Computed values

r²SCAN ΔSCF on r²SCAN+rVV10 geometries gives a C atom (bonded to 2 H and 2 C; C-C 1.52 to 1.53 Å; one of 2 alike) of intact adsorbed HexSH on dehydrated a-SiO2 (strained, exposed Si sites, 1.4 free OH nm⁻²) (adsorbed at a surface density of 0.69 × 10¹⁴ per cm²) (remark: its lab check passed, but had no case like this; one small patch, and a learned potential made the glass; the surface is metastable, as it has a lower form) a core-level C 1s binding energy (from the vacuum level of the adsorbate-free surface, calibrated to one measured line) of 290.22 eV.